DFT results

InGaZnO₄ (amorphous, low density, 4.75 g/cm³), O atom (bonded to 2 Ga and 1 Zn; 3.44 Å from the defect) at interstitial H (charge +1; as a hydroxyl; nearest metals Ga at 2.3 Å, Ga at 2.6 Å, In at 2.7 Å, Ga at 2.9 Å and Ga at 3.1 Å); r²SCAN (remark: not checked against measurements; a learned potential made the glass; includes a lasting rearrangement of the glass; without the cell's charged background, about 0.2 eV higher per unit of positive charge; with the core hole its sign may differ); initial-state O 1s binding energy relative to the average for oxygen in the defect-free film: 0.01 eV; initial-state O 1s core-level binding energy shift relative to the same atom in the defect-free structure: 0.34 eV
copper (Cu) [Fm-3m, No. 225], C in an interstitial position (Cᵢ); PBEsol + defect scattering theory; dilute-limit defect resistivity per at.%: 8.11 μΩ cm per at.%
complexation reaction [MoCl₅(H₂O)] + Cl⁻ ⇌ [MoCl₆]⁻ + H₂O in aqueous solution; ωB97M-V/SMD//B3LYP-D4 with no outer waters (remark: this method missed its lab check; the method's mean absolute error on like measurements is 8.1 log units); log K for binding at 25 °C: 10.4; standard molar Gibbs energy of reaction at 25 °C: -59.6 kJ/mol
a-WO₃ surface (4.1 OH nm⁻²) representing the native oxide of tungsten, reaction OH* + EtOH → OEt* + H2O (EtOH = ethanol), 1.46 nm² surface unit cell; HSE06-D3(BJ)//r²SCAN+rVV10 (remark: not checked against measurements; one patch of a glass that a learned potential made); ΔE_rxn (separated reactants → separated products): -0.20 eV
B2 AgZn, crystal structure from r2SCAN; GGA-PBEsol; product of bulk resistivity and electron mean free path, ρ₀λ, for constant mean free path: 8.12 ×10⁻¹⁶ Ω m²
clean Co(0001), surface Co atom (bonded to 9 Co, and to Mo of the adsorbate; 0.2 Å below the adsorbate-free surface's top heavy atom) beside the adsorbed product of the step MoCl4* → MoCl3* + Cl* (earlier: MoCl5 dissociates at its bond to Cl), coverage = 1.19/nm2; RPBE ΔSCF on r²SCAN+rVV10 geometries (remark: its lab check passed, but had no case like this; its calibration, in a metal, may not carry over; the product may have lower forms; about the mean of a spin-split line); Fermi-referenced Co 2p3/2 XPS binding energy calibrated to a single measured peak: 778.58 eV
Si(100)-(2×1), with one H on each dimer atom, band of the C-H stretch of CH bonded to two C and Ru (5 modes per cell) at the reacting site after the step Si-H* + RuCp2 → Si-Ru(C5H5)* + CpH, 1.2 nm² cell; GGA-PBEsol (remark: not checked against measurements; the product may have lower forms; rough, from few k-points); per-cell infrared absorption intensity summed over x and y in the surface plane: 65 km/mol
elementary step SiClF₂* → SiClF* + F* on Si-terminated MoSi₂(10-11) (hexagonal phase); harmonic transition-state theory on r²SCAN+rVV10//rev-vdW-DF2 (remark: the same calculation in rev-vdW-DF2 missed its lab check on barriers); base-10 logarithm of the forward reaction rate constant in s⁻¹ at 200 °C: 12.2; base-10 logarithm of the forward reaction rate constant in s⁻¹ at 300 °C: 12.2; base-10 logarithm of the forward reaction rate constant in s⁻¹ at 400 °C: 12.2; common logarithm of the rate constant of the back reaction in s⁻¹ per site, at 300 °C and unit coverages: 10.8
oxygen vacancy with incorporated nitrogen near the interface between amorphous HfO₂ and the amorphous InGa₃Zn₂O₈ beneath it, at a depth of 5.8 Å in amorphous HfO₂ from interface 1; HSE (remark: one site in one model); net spin moment of the cell at charge +2: 1 μB; d(N–O), shortest bond of the N atom, q = +2: 1.332 Å; intrinsic atomic orbital (IAO) partial charge of N in charge state +2: -0.36 e; largest atomic Hirshfeld spin population, on N, charge state +2: 0.55 μB
asymmetric 43.1° grain boundary (3 -15 5)/(13 -9 3) (Σ37) in CsCl-type NiAl; PBEsol + Landauer transport (remark: the same calculation in r2SCAN missed its lab check on pure metals' clean boundaries; may not be converged); ASR (area-specific resistance): 0.912 fΩ m²; average probability that an electron coming from the (3 -15 5) grain is reflected: 47.6 %; average probability that an electron coming from the (13 -9 3) grain is reflected: 49.2 %; G/A (Landauer): 0.5307 ×10¹⁵ S/m²
the reaction NH3* → NH2* + H* on Ir(111) precovered with 3.1 acac per nm², 1.61 nm² cell, acac: acetylacetonate; r²SCAN+rVV10//rev-vdW-DF2 (remark: the same calculation in rev-vdW-DF2 missed its lab check on clean surfaces' barriers; the layer has a lower arrangement that the search missed; the layer rearranges into a lower form than its reference; the search may have missed a lower arrangement of the layer); transition-state energy relative to the gas-phase reactant: 0.30 eV
clean Ru(0001), band of the skeletal bend at Mo bonded to five F and three Ru (mixed with the skeletal bend at Ru bonded to F and 9 Ru; Ru-F stretch of F bonded to Mo and Ru; 5 modes per cell) at the reacting site after the step MoF6 → MoF5* + F*, 1.0 nm² supercell; rev-vdW-DF2 (remark: not checked against measurements; the product may have lower forms); IR intensity per cell with the field normal to the surface: 11 km/mol
Ge(001)-(2×1) with all other surface sites capped by H, reaction Si3H8(g) → Si2H5* + SiH3* (dissociative adsorption) at the two atoms of one dimer (bare Ge and bare Ge), surface cell area 2.56 nm²; transition-state theory on RPBE//r²SCAN+rVV10 (remark: r2SCAN+rVV10 missed its lab check on barriers; one fragment hasn't reached its own site); base-10 logarithm of the per-site rate (s⁻¹, per free site) of barrier crossing from the gas at 1 Torr and 300 °C: -9.5; base-10 logarithm of the per-site rate (s⁻¹, per free site) of barrier crossing from the gas at 1 Torr and 400 °C: -8.1; base-10 logarithm of the per-site rate (s⁻¹, per free site) of barrier crossing from the gas at 1 Torr and 500 °C: -7.0
wurtzite AlN with Mg on 16.7% of the cation sites and Si on 16.7% of the cation sites, stress-free, one quasi-random Al32Mg8Si8N48 cell; r²SCAN+rVV10 (remark: not checked against measurements); a-axis lattice constant: 3.116 Å; c-axis lattice parameter: 4.983 Å
HF* → F* + H* step on silicon-terminated C54-TiSi₂(111); optB88-vdW//rev-vdW-DF2 (remark: not checked against measurements); reaction energy with each species adsorbed separately: -1.24 eV
zirconium trialuminide (Al₃Zr) [I4/mmm, No. 139], Al self-interstitial (Alᵢ), ZrAl3 prototype, tI16; RPBE + transition-state theory with r²SCAN vibrations (remark: the same calculation in r2SCAN missed its lab check on diffusion in compounds); base-10 logarithm of the point-defect diffusivity (cm²/s) at 300 °C for migration within the basal plane: -8.0